Crystal  Space group  System  Method  Result
HfRh2Ga  I4/mmm  -  DFT (r2SCAN)  near-Fermi-level density of states (DOS, window half-width ≈ 0.4 eV) 0.540 states/eV per atom; ω_max(Γ) of the simulation cell 205.7 cm⁻¹
AlBi3Ga3P  Pmm2  -  WC  near-Fermi-level density of states (DOS, window half-width ≈ 0.4 eV) 0.085 states/eV per atom
CNV2  Amm2  -  r²SCAN+rVV10  near-Fermi-level density of states (DOS, window half-width ≈ 0.4 eV) 0.412 states/eV per atom
intermetallic Sc2Pd2AgAu  Amm2  -  DFT (r2SCAN)  near-Fermi-level density of states (DOS, window half-width ≈ 0.4 eV) 0.507 states/eV per atom; ω_max(Γ) of the simulation cell 241.1 cm⁻¹; mixing energy relative to ScPdAg and ScPdAu in the I4mm structure -6.611 meV/atom
CrRu2Pb  R-3m  -  WC  near-Fermi-level density of states (DOS, window half-width ≈ 0.4 eV) 0.514 states/eV per atom; maximum local spin moment 2.432 μ_B
intermetallic V3Zn6Al2Ga  C2/m  under an applied pressure of 6 GPa  r²SCAN+D3(BJ)  near-Fermi-level density of states (DOS, window half-width ≈ 0.4 eV) 0.308 states/eV per atom
B4Ca2Co4NO  Cmmm  uniaxial strain ε = +2.4% along [100]  hybrid DFT (HSE06)  near-Fermi-level density of states (DOS, window half-width ≈ 0.4 eV) 0.243 states/eV per atom; E_strained − E_unstrained 4.989 meV/atom; uniaxial tensile stress (negative in compression) 6.415 GPa
Cr3WSb8 (chromium tungsten antimonide)  P422  -2.4% (110) biaxial strain  hybrid DFT (HSE06)  near-Fermi-level density of states (DOS, window half-width ≈ 0.4 eV) 0.404 states/eV per atom; electron spin polarization in an energy window around EF 21.10 %; maximum local spin moment 4.078 μ_B; E_strained − E_unstrained 12.65 meV/atom; mean in-plane normal stress in the tension-positive convention -3.979 GPa